Computed values

r2SCAN-D4/SMD//B3LYP-D4 predicts that the aqueous cleavage of the Ge-Si bond of Ge(OSiH3)2(SiH3)-SiH3 (a cluster model of SiGe under its native oxide) by HF (3 further explicit waters, etchant at 1 mol/L, associative path) (remark: this method missed its lab check) has a Gibbs energy of the reactant complex relative to the separated reactants (25 °C) of 26.5 kJ/mol, a Gibbs energy of the intermediate relative to the separated reactants (adduct, 25 °C) of 45.0 kJ/mol, a Gibbs energy of the second transition state relative to the separated reactants (Ge-Si breaks and H transfer, 25 °C) of 150.3 kJ/mol and a Gibbs energy of the product complex relative to the separated reactants (25 °C) of 2.8 kJ/mol.

r2SCAN-D4/SMD//B3LYP-D4 gives the aqueous oxidation of the Si-H bond of Si(OSiH3)(SiH3)2-H (a cluster model of silicon's native oxide) by HO2⁻ (3 additional explicit water molecules, 1 M etchant, stepwise oxidation) (remark: this method missed its lab check) a Gibbs energy of the reactant complex relative to the separated reactants (25 °C) of 21.4 kJ/mol, a Gibbs energy of the intermediate relative to the separated reactants (adduct, 25 °C) of -1.6 kJ/mol, a Gibbs energy of the second transition state relative to the separated reactants (H-O forms, Si-H breaks and O-O breaks, 25 °C) of 7.4 kJ/mol and a Gibbs energy of the product complex relative to the separated reactants (25 °C) of -445.9 kJ/mol.

ωB97M-V/SMD//B3LYP-D4 predicts that OH⁻ attack on Ge(SiH3)2(OH)–H (molecular model of SiGe) in water with rupture of the Ge–H bond (microsolvated by 3 extra waters, 1 mol/L etchant, associative route) (remark: this method missed its lab check) has a Gibbs energy of the reactant complex relative to the separated reactants (25 °C) of 11.9 kJ/mol, a Gibbs energy of the first transition state relative to the separated reactants (Ge-O forms and H transfer, 25 °C) of 33.2 kJ/mol, a Gibbs energy of the first intermediate relative to the separated reactants (adduct, 25 °C) of 30.1 kJ/mol, a Gibbs energy of the second intermediate relative to the separated reactants (with the bond broken and a new group on the center, 25 °C) of 89.9 kJ/mol, a Gibbs energy of the third transition state relative to the separated reactants (H transfer, 25 °C) of 91.9 kJ/mol and a Gibbs energy of the product complex relative to the separated reactants (25 °C) of 4.7 kJ/mol.

ωB97M-V/SMD//B3LYP-D4 gives the Si(GeH3)3-H + CH3CO3H reaction in water (Si-H bond oxidation, SiGe cluster model) (one-step oxidation, [etchant] = 1 M, 3 extra explicit H2O) (remark: this method missed its lab check) a Gibbs energy of the reactant complex relative to the separated reactants (25 °C) of 19.4 kJ/mol and a Gibbs energy of the product complex relative to the separated reactants (25 °C) of -384.9 kJ/mol.